compound & space group & case & theory & remark & result \\
\hline
Si (silicon) & - & Sn–Te complex (Sn$_{\mathrm{Si}}$–Te$_{\mathrm{Si}}$), charge 0, atom: Sn with 3 Si at 2.51 to 2.52 Å and 1 Te at 2.85 Å, part of the defect & PBEsol ΔSCF on r2SCAN geometries & such values missed their lab check, which had only other elements; one k-point can split like atoms by about 0.3 eV; less sure, as charge may have moved towards the hole & core-level Sn 3d binding-energy shift (relative to Sn on Si's site at charge 0) 0.29 eV \\
alpha-tin monoxide & P4/nmm & N–vacancy complex (N$_{\mathrm{O}}$–v$_{\mathrm{O}}$), charge +1, atom: Sn with 1 N at 2.15 Å and 2 O at 2.15 to 2.21 Å, 2.2 Å from the defect & r2SCAN ΔSCF & such values missed their lab check, which had only other elements & core-level Sn 3d binding-energy shift (relative to the perfect crystal) -0.09 eV; initial-state part of the Sn 3d shift (relative to the perfect crystal) 0.09 eV; final-state (screening) part of the Sn 3d shift (relative to the perfect crystal) -0.18 eV \\